DFT results

We ran PBEsol on ordered Mg₀.₇₅Cd₀.₂₅S₀.₂₅Te₀.₇₅ (space group R3m) and found that its low-frequency dielectric constant is 8.7.
When Cu2ScInW4O16 (space group C2) is calculated with r2SCAN+D3(BJ) (remark: doubtful), the low-frequency dielectric constant is 19.0.
When stannite Ag₂ZnSiSe₄ is calculated with r2SCAN (remark: doubtful), the low-frequency dielectric constant is 10.0.
When LaBiInS₄Cl (space group Cm) is calculated with r2SCAN, the low-frequency dielectric constant is 29.0.